crystal & space group & system & theory & remark & relaxed ΔW$_{sep}$ per Fe atom (bulk-to-surface E$_{seg}$, negative if embrittling) [eV] & relative change in relaxed W$_{sep}$ vs. the pure crystal [%] \\
\hline
Rh & Fm-3m & cleavage through a sheet of Fe on Rh sites in the (111) plane, 4.0 Fe per nm² or 1 per 4 primitive cells of the plane, neutral cell, cut between atomic planes 2.19 Å apart & DFT (r2SCAN) & this method missed its lab check; r2SCAN probably overstates the clean faces' magnetism & 0.00 & 0.0 \\